Computed values

r2SCAN+rVV10 run on amorphous Ta2O5 surface with an OH density of 4.7 nm⁻² and chemisorbed O-Ru(EtCp)* formed when Ru(EtCp)(dmpd) reacts at O-H* and releases Hdmpd, reaction Ru(EtCp)* + H2 → RuH(EtCp)* + H* (with that H on an atom that held the fragment), supercell area of 1.27 nm² (remark: not checked against measurements; a bond of the adsorbed molecule is much longer than in the gas; one patch of a glass that a learned potential made; the precursor's own reaction is doubtful; the slab has a lower form) finished: surface reaction barrier starting from the adsorbed state = 1.20 eV
optB88-vdW//r2SCAN+rVV10 run on NH2/NH-terminated amorphous Si3N4 (4.3 NH2/nm², 4.3 NH/nm²), reaction C8H18O3P* + H2O → OctPO3H2 + OH* at a full inhibitor layer of octylphosphonic acid (bound by OctPO3H2 + NH2* → PC8H18O3* + NH3; 4.3 per nm²), supercell area of 1.16 nm² (remark: r2SCAN+rVV10 missed its lab check on layers' densities and losses; its edge-sharing tetrahedra may be unusually reactive; one patch of a glass that a learned potential made; the slab has a lower form) finished: surface reaction barrier starting from the adsorbed state = 1.13 eV, ETS relative to the separated reactants = 1.02 eV, reaction energy from the separated reactants to the adsorbed products = 0.07 eV, overall reaction energy, separated reactants to separated products = 2.38 eV, E_des of the gaseous product = 2.31 eV
optB88-vdW//r2SCAN+rVV10 run on non-crystalline HfO2 with 6.7 surface OH groups per square nanometer, reaction C6H5FN* + H* → FC6H4NH2 at a full inhibitor layer of FC6H4NH2 (bound by FC6H4NH2 + OH* → C6H5NF* + H2O; 3.3 per nm²), supercell area of 1.19 nm² (remark: r2SCAN+rVV10 missed its lab check on layers' densities and losses; one patch of a glass that a learned potential made) finished: activation energy Ea = 1.04 eV, reaction energy to the adsorbed products = 0.55 eV, E_rxn, separated final state = 1.61 eV, E_des of the gaseous product = 1.07 eV
optB88-vdW//r2SCAN+rVV10 run on non-crystalline SiO2 with 4.1 surface OH groups per square nanometer, reaction O-H* + Y(MeCp)3 → O-Y(MeCp)2* + MeCpH (Y(MeCp)3 = tris(methylcyclopentadienyl)yttrium), supercell area of 1.45 nm² (remark: r2SCAN+rVV10 missed its lab check on barriers; one patch of a glass that a learned potential made; the slab has a lower form) finished: surface reaction barrier starting from the adsorbed state = 0.61 eV, ETS relative to the separated reactants = -1.13 eV
rev-vdW-DF2//r2SCAN+rVV10 run on clean TiN (100) facet, reaction Cu(dmap)2 → C10H23CuN2O2* + H* (by C-H scission, with the H going to the surface's N; Cu(dmap)2 = bis(1-dimethylamino-2-propoxo)copper), supercell area of 1.78 nm² (remark: r2SCAN+rVV10 missed its lab check on barriers; the adsorbed molecule has a nearly broken bond) finished: surface reaction barrier starting from the adsorbed state = 1.40 eV
RPBE//r2SCAN+rVV10 run on clean (110) surface of copper, reaction MoCl5 → MoCl4* + Cl*, supercell area of 1.08 nm² (remark: r2SCAN+rVV10 missed its lab check on barriers; the saddle may be that of another motion) finished: surface reaction barrier starting from the adsorbed state = 0.29 eV, ETS relative to the separated reactants = -1.89 eV
rev-vdW-DF2//r2SCAN+rVV10 run on clean c-TaN(100), distorted, reaction [C5H4N]* + MoCl5 → Cl* + [C5H4N]MoCl4* at a full inhibitor layer of pyridine (bound by pyridine → C5H4N* + ½ H2; 5.2 per nm²), supercell area of 1.54 nm² (remark: not checked against measurements; a structure isn't fully relaxed; from a constrained structure, not a true saddle; the adsorbed precursor is ionized, so this holds only at about one per cell; the ideal slab's distortion is peculiar to this cell; the reference layer relaxed to a lower form) finished: surface reaction barrier starting from the adsorbed state = 5.31 eV
optB88-vdW//r2SCAN+rVV10 run on Si(100)-(2×1), with one H on each dimer atom, carrying the product of Si-H* + Ru(cymene)(chd) → Si-Ru(cymene)(chd·H)*, reaction Ru(cymene)(chd·H)* + H2 → RuH(cymene)* + chd·H2, supercell area of 1.18 nm² (remark: not checked against measurements; a lower path may exist; the precursor's own reaction is doubtful; the saddle may be that of another motion) finished: surface reaction barrier starting from the adsorbed state = 0.94 eV, ETS relative to the separated reactants = 0.83 eV
r2SCAN+rVV10 run on non-crystalline TiO2 with 4.1 surface OH groups per square nanometer, reaction Ru(acac)2(CO)2 → Ru(acac)2(CO)* + CO (Ru(acac)2(CO)2 = bis(acetylacetonato)dicarbonylruthenium), supercell area of 1.46 nm² (remark: this method missed its lab check on barriers; a lower, reacted state exists; one patch of a glass that a learned potential made) finished: surface reaction barrier starting from the adsorbed state = 1.55 eV
r2SCAN+rVV10 run on bare W(110), reaction MoO2Cl2 → MoO2Cl2* (between the inhibitors) at a full inhibitor layer of ethanol (bound by EtOH → C2H5O* + ½ H2; 6.7 per nm²), less one molecule per cell,, 1.48 nm² cell (remark: not checked against measurements; the adsorbed precursor is ionized, so this holds only at about one per cell; the inhibitors move aside, over an unknown barrier; the reference layer relaxed to a lower form; the top may be a constrained point on the way into the layer) finished: surface reaction barrier starting from the adsorbed state = 0.28 eV
HSE06-D3(BJ)//r2SCAN+rVV10 run on model native oxide of Mo: a-MoO3, 4.1 OH nm⁻², reaction Hf(MeCp)2Me2 → C14H19Hf* + H* (by C-H scission; Hf(MeCp)2Me2 = dimethylbis(methylcyclopentadienyl)hafnium), supercell area of 1.46 nm² (remark: r2SCAN+rVV10 missed its lab check on barriers; a higher saddle may lie on the way; an unconfirmed saddle; one patch of a glass that a learned potential made) finished: surface reaction barrier starting from the adsorbed state = 1.44 eV, ETS relative to the separated reactants = 0.50 eV
optB88-vdW//r2SCAN+rVV10 run on H-terminated 4H-SiC(0001) (one H per surface Si atom), reaction Si-H* + MoF6 → Si-MoF5* + HF, supercell area of 0.98 nm² (remark: r2SCAN+rVV10 missed its lab check on barriers; an electron probably moves on adsorption; its electronic state is in doubt; on the hexagonally stacked one of this polytype's two terraces) finished: surface reaction barrier starting from the adsorbed state = 2.52 eV
optB88-vdW//r2SCAN+rVV10 run on bare Ru(0001), reaction C3H8ClSi* + H2O → SiMe3Cl + OH* at a full inhibitor layer of chlorotrimethylsilane (bound by SiMe3Cl → SiC3H8Cl* + ½ H2; 2.5 per nm²), 1.57 nm² cell (remark: r2SCAN+rVV10 missed its lab check on layers' densities and losses; a barrierless path may exist; a higher saddle may lie on the way; includes a rearrangement of the surface; other bonds change too; some of the layer's molecules broke further as it was packed) finished: surface reaction barrier starting from the adsorbed state = 0.50 eV
r2SCAN+rVV10 run on bare NiSi(010), in the setting Pnma, whose b is the shortest axis, reaction HfCp(NMe2)3 → Hf(NMe2)3* + C5H5* (with further changes of bonds; HfCp(NMe2)3 = (cyclopentadienyl)tris(dimethylamido)hafnium), 1.13 nm² cell (remark: this method missed its lab check on barriers; a lower path may exist; crowded by its periodic images; other bonds change too; the slab has a lower form) finished: surface reaction barrier starting from the adsorbed state = 1.53 eV, ETS relative to the separated reactants = -0.79 eV
rev-vdW-DF2//r2SCAN+rVV10 run on Cu2O(100) with 5.6 bridging OH per nm² (a model of copper's native oxide), carrying the product of O-H* + Mo(MeCp)(CO)2(NO) → O-Mo(CO)2(NO)* + MeCpH, reaction Mo(CO)2(NO)* + H2 → MoH(CO)2(NO)* + H* (with that H on an atom that held the fragment), 1.43 nm² cell (remark: not checked against measurements) finished: surface reaction barrier starting from the adsorbed state = 1.04 eV, ETS relative to the separated reactants = 0.96 eV, reaction energy from the separated reactants to the adsorbed products = -0.20 eV
r2SCAN+rVV10 run on non-crystalline InGaZnO4 with 6.9 surface OH groups per square nanometer, reaction MoOCl4 → MoOCl3* + Cl*, supercell area of 1.16 nm² (remark: this method missed its lab check on barriers; a higher saddle may lie on the way; includes a rearrangement of the surface; one patch of a glass that a learned potential made; other bonds change too; the adsorbed molecule has a nearly broken bond; the slab has a lower form) finished: surface reaction barrier starting from the adsorbed state = 0.51 eV